Compound & Space group & Functional & Result & measured \\
\hline
N2ScTa & No. 194 & DFT-HSE06 & calculated band gap 0.2 eV & - \\
Co3FeTi2 & No. 164 & DFT-r2SCAN & absorption of a small sphere in water (400 to 700 nm) 8.5 μm²/μm³; absorption of a small sphere in water (700 to 1350 nm) 4.4 μm²/μm³ & - \\
β-AgI & P63mc & r²SCAN+rVV10 shifted to the HSE06 gap & refractive index at long wavelengths 2.14; electronic permittivity 4.59; refractive index at 589 nm 2.26; birefringence at long wavelengths 0.010; birefringence at 589 nm 0.010; onset of direct absorption at 1 per μm 2.56 eV & refractive index = 2.22 (printed as n_e), electronic permittivity = 4.2 (β (wurtzite)), size of the birefringence = 0.01 (iodyrite, single crystal, at 589 nm) \\
Na2PaPuSe4 & No. 10 & r²SCAN+rVV10 & states at the Fermi level 0.41 per eV per atom & - \\
Ga2MgNi2 & No. 164 & DFT-r2SCAN & shear modulus 53.6 GPa; Young's modulus 139 GPa; Poisson ratio 0.30; density 6.51 g/cm³; hydrostatic bulk modulus 111 GPa; universal anisotropy index 0.75 & - \\
CsGaUBr6 & P-31c & DFT-HSE06 & calculated least direct gap 2.64 eV & - \\
C9H9Br3 & P-1 & r²SCAN+rVV10 shifted to the HSE06 gap & onset of direct absorption at 1 per μm 4.82 eV; calculated onset above band gap 0.57 eV; onset of direct absorption at 10 per μm 5.03 eV; direct absorption at 589 nm 0.00 per μm; efficiency of an ideal solar cell 0.5 μm thick by direct absorption 0.0 % & - \\
KAmSiSe4 & P21 & r²SCAN+rVV10 & electron mass (at 3° from [101]) 4.1 m_e; electron mass (at 18° from [10−1]) 8.0 m_e; electron mass (along b) 10 m_e & - \\